MACE-MPA-0 (machine-learned potential) run on tetragonal HfTi3Cu2 (P4mm, No. 99) finished: wavenumber of the lowest-lying optical phonon at the Brillouin zone centre (negative if imaginary) = 88.90 cm⁻¹
HSE06 run on cubic Cs2ZrCl6 (Fm-3m, No. 225), (111) surface plane, film thickness 12.0 Å finished: electron affinity = 2.61 eV
HSE06 run on KSrRhH6 (F-43m), (110) surface, 10.8 Å film finished: electron affinity = 1.66 eV
HSE06 run on tetragonal CaZn2Al2 (I4/mmm, No. 139), (100) surface plane, film thickness 6.1 Å (remark: doubtful: it includes the strain energy of another functional's geometry) finished: E_surf = 1.11 J m⁻²
r2SCAN run on monoclinic Ca2V2O7 (C2/m, No. 12) (remark: doubtful) finished: me* = 2.07 m₀
PET-OMat-S (machine-learned potential) run on trigonal Pd2Au7 (P-31m, No. 162), Ag atom occupying an Au lattice site (AgAu) (next to 6 Au and 6 Pd), 1 in every 21 substituted finished: substitution energy = 0.00 eV
HSE06 run on trigonal ZrTiSn (P31m, No. 157), neutral vacancy on the Ti sublattice (VTi), 27 atoms per supercell, pure elements as reference (remark: doubtful: it includes the strain energy of another functional's geometry) finished: formation energy E_f = 1.87 eV
LDA run on KGaPH (P3m1) (remark: doubtful: it includes the strain energy of another functional's geometry) finished: E_f = -0.43 eV/atom
HSE06 run on CaLaPTe (R3m), (11-20) surface, 15.1 Å film finished: electron affinity = 2.97 eV
r2SCAN run on ε-TaN (P-62m, No. 189) finished: electronic DOS in a window of about ±0.4 eV centered on the Fermi energy = 0.101 states/eV per atom
mBEEF run on orthorhombic Y2Al (Pnma, No. 62), (001) surface plane, film thickness 4.7 Å (remark: doubtful: the average over energy may be far from the value at the Fermi level itself, and can even change the other way) finished: electronic DOS in a window of about ±0.2 eV centered on the Fermi energy = 0.879 states/eV per atom
HISS run on monoclinic TaSe3 (P21/m, No. 11) finished: electronic DOS in a window of about ±0.4 eV centered on the Fermi energy = 0.100 states/eV per atom